r²SCAN + T-matrix and Boltzmann transport gives K at the C position (K_C) in beta-carborundum (q = +3, n_def = 1 × 10²⁰ cm⁻³, no scattering by free carriers) (remark: this method missed its lab check on dopants that give free carriers) a mean phonon-defect scattering rate from the mass change alone (2 THz) of 0.064 ns⁻¹, a mean phonon-defect scattering rate from the mass change alone (3 THz) of 0.37 ns⁻¹, a mean phonon-defect scattering rate from the mass change alone (4 THz) of 1.4 ns⁻¹, a mean phonon-defect scattering rate from the mass change alone (6 THz) of 13 ns⁻¹, a mean phonon-defect scattering rate from the mass change alone (8 THz) of 61 ns⁻¹ and a mean phonon-defect scattering rate from the mass change alone (12 THz) of 27 ns⁻¹.
HSE06 (partly with r²SCAN force constants) + T-matrix and Boltzmann transport predicts that Hf on C's site in C [Fd-3m] (neutral, 1e20 defects/cm³) (remark: the same calculation in r2SCAN missed its lab check; from a small supercell, whose images affect the defect strongly) has a mean phonon-defect scattering rate from the mass change alone (4 THz) of 21 ns⁻¹, a mean phonon-defect scattering rate from the mass change alone (6 THz) of 1200 ns⁻¹, a mean phonon-defect scattering rate from the mass change alone (8 THz) of 290 ns⁻¹, a mean phonon-defect scattering rate from the mass change alone (12 THz) of 79 ns⁻¹, a mean phonon-defect scattering rate from the mass change alone (16 THz) of 56 ns⁻¹ and a mean phonon-defect scattering rate from the mass change alone (24 THz) of 75 ns⁻¹.
PBEsol (partly with r²SCAN force constants) + T-matrix and Boltzmann transport gives F at the O position (F_O) in beta-gallia (O site, CN = 3, incl. 2 Ga_oct, q = +1, N_def = 1×10^20 cm^-3, free-carrier scattering omitted) (remark: the same calculation in r2SCAN missed its lab check on dopants that give free carriers; the longest shear waves are probably too slow) a mean phonon-defect scattering rate from the mass change alone (1 THz) of 0.00016 ns⁻¹.